F6KSe (R-3m) was studied in DFT-r2SCAN, where its net magnetic moment μ equals 0.00 Bohr magnetons per atom. Ag2CrV2S6 (C2/m) was studied in DFT-r2SCAN, where its net magnetic moment μ equals 0.00 Bohr magnetons per atom. Within DFT-r2SCAN, FeLaP2Ru (I-4m2) is found to have a net magnetic moment μ of 0.00 Bohr magnetons per atom. Within r²SCAN+U, F5MnV (Immm) is found to have a net magnetic moment μ of 0.00 Bohr magnetons per atom. GdIn2Rh (Cmcm) was studied in DFT-r2SCAN, where its net magnetic moment μ equals 1.85 Bohr magnetons per atom. K3O9Os2Sc (P-3m1) was studied in DFT-r2SCAN, where its net magnetic moment μ equals 0.00 Bohr magnetons per atom. LaYMg2 (P4/mmm) was studied in DFT-r2SCAN, where its net magnetic moment μ equals 0.00 Bohr magnetons per atom. BaScO3 (Pm-3m) was studied in DFT-r2SCAN, where its net magnetic moment μ equals 0.20 Bohr magnetons per atom. AlFe4Ge (C2/m) was studied in DFT-r2SCAN, where its net magnetic moment μ equals 1.67 Bohr magnetons per atom. Within DFT-r2SCAN, CdNpO6Ti (P-31c) is found to have a net magnetic moment μ of 0.11 Bohr magnetons per atom. Within DFT-r2SCAN, FeNi3 (P6_3/mmc) is found to have a net magnetic moment μ of 1.31 Bohr magnetons per atom. In experiments on FeNi3 (Cu3Au type, Pm-3m), the saturation moment per atom is 1.2 μB (0 K, ordered state). IrMnZn2 (I4/mmm) was studied in DFT-r2SCAN, where its net magnetic moment μ equals 1.06 Bohr magnetons per atom. AgLaMg3 (Pnma) was studied in DFT-r2SCAN, where its net magnetic moment μ equals 0.00 Bohr magnetons per atom. Ca3Fe6O16Sn2 (Pm) was studied in r²SCAN+U, where its net magnetic moment μ equals 0.00 Bohr magnetons per atom. Within r²SCAN+U, K2Ni(CO3)(PO4) (P21/m) is found to have a net magnetic moment μ of 0.00 Bohr magnetons per atom. CrRh6Ir2 (C2/m) was studied in DFT-r2SCAN, where its net magnetic moment μ equals 0.00 Bohr magnetons per atom.